{"compound": "Co diffusion along the Σ17 (410)[001] symmetric tilt grain boundary in fcc Cu", "method": "RPBE", "remark": "the same calculation in r2SCAN missed its lab check; may depend on the cell's width", "activation energy in the easiest direction minus the bulk's [eV]": -1.38, "activation energy in the easiest direction minus the bulk's, plus the segregation energy [eV]": -1.38}
{"compound": "Ti diffusion along the Σ5 (001) twist grain boundary in fcc Rh", "method": "PBEsol", "remark": "the same calculation in r2SCAN missed its lab check; may depend on the cell's width", "activation energy in the easiest direction minus the bulk's [eV]": -2.03, "activation energy in the easiest direction minus the bulk's, plus the segregation energy [eV]": -2.18}
{"compound": "Ti diffusion along the Σ13 (31-40)[0001] symmetric tilt grain boundary in hcp Ru", "method": "r2SCAN", "remark": "this method missed its lab check; may depend on the cell's width", "activation energy in the easiest direction minus the bulk's [eV]": -1.93, "activation energy in the easiest direction minus the bulk's, plus the segregation energy [eV]": -2.74}
{"compound": "F interface diffusion at the Rh(111) ∥ α-Al2O3(0001) CSL interface (Al-terminated)", "system": "matched at 3:1 surface cells, rotated by 30°, Al2O3 strained by -2.2% and -2.2%", "method": "PBEsol", "remark": "the same calculation in r2SCAN missed its lab check; an idealized interface; some host atoms leave their sites in the lowest form; the cell's two interfaces act on each other across the thin layer", "activation energy in the easiest direction minus the bulk's [eV]": -0.30, "activation energy in the easiest direction minus the bulk's, plus the segregation energy [eV]": -2.82}